At the HSE06 level, Sc6Zn2Cd3Si [Amm2] shows an energy of formation of -0.39 eV/atom.
At the r²SCAN+rVV10 level, elpasolite K2NaCrF6 (remark: doubtful: it includes the strain energy of another functional's geometry) shows an energy of formation of -3.20 eV/atom.
According to vdW-DF, LaYNi4Sn2 [P-6m2] (remark: doubtful: it includes the strain energy of another functional's geometry) has an energy of formation of -0.38 eV/atom.
According to HSE06, CoPd2PtSe6 [R-3] has an energy of formation of -0.26 eV/atom.
According to HSE06, PbSnS2 [Pmmn] (remark: doubtful: it includes the strain energy of another functional's geometry) has an energy of formation of -0.43 eV/atom.
At the SevenNet-l3i5 (machine-learned potential) level, RbLiSnF6 [P312] shows an energy of formation of -2.79 eV/atom.
At the LDA level, SrTa4O11 [P6322] (remark: doubtful: it includes the strain energy of another functional's geometry) shows an energy of formation of -3.35 eV/atom.
According to r²SCAN, InGa3Al2P6 [Pmm2] has an energy of formation of -0.56 eV/atom.
At the HSE06 level, Ti4Zr2CoRh5 [I4/mmm] (remark: doubtful: it includes the strain energy of another functional's geometry) shows an energy of formation of -0.90 eV/atom.
According to HSE06, TiRhCu [I4mm] (remark: doubtful: it includes the strain energy of another functional's geometry) has an energy of formation of -0.61 eV/atom.
At the MACE-MPA-0 (machine-learned potential) level, YRh2Sn [I4/mmm] (remark: doubtful: it relaxed to a cell whose proportions differ from the given one's by over 8%) shows an energy of formation of -0.80 eV/atom.
At the LDA level, AgZnPO4 [I-4] (remark: doubtful: it includes the strain energy of another functional's geometry) shows an energy of formation of -1.80 eV/atom.
According to HSE06, Rb2PoBr6 [Fm-3m] has an energy of formation of -1.25 eV/atom.
At the MACE-MPA-0 (machine-learned potential) level, BaNb2O6 [C2/m] shows an energy of formation of -2.92 eV/atom.
At the rVV10 level, KRb3AuBr2Cl [Pm] (remark: doubtful: it includes the strain energy of another functional's geometry) shows an energy of formation of -1.60 eV/atom.
At the r²SCAN level, TlNi3O6 [C2/m] shows an energy of formation of -0.95 eV/atom.
At the HSE06 level, LaPdCuSn2 [P21/m] (remark: doubtful: it includes the strain energy of another functional's geometry) shows an energy of formation of -0.78 eV/atom.
According to r²SCAN+SOC, Ba4SrCa2 [R-3m] (remark: doubtful: it includes the strain energy of another functional's geometry) has an energy of formation of 0.01 eV/atom.
At the PBEsol level, Zr3Rh2PdIn3 [P-62m] shows an energy of formation of -0.68 eV/atom.
At the PBEsol level, Ca3Ni7Si2 [R-3m] shows an energy of formation of -0.44 eV/atom.
According to r²SCAN+D3(BJ), Zr2TaTe6 [C2/m] has an energy of formation of -0.82 eV/atom.
At the HSE06 level, CaHe2ZrF6 [Fm-3m] shows an energy of formation of -3.22 eV/atom.
According to vdW-DF-cx, alpha-LaS2 (remark: doubtful: it includes the strain energy of another functional's geometry) has an energy of formation of -2.22 eV/atom. When LaS2 (phase not stated) is measured, the formation enthalpy is -656 kJ/mol (298 K).
At the PET-OMat-S (machine-learned potential) level, Ta4CoRu7Al4 [P-43m] shows an energy of formation of -0.68 eV/atom.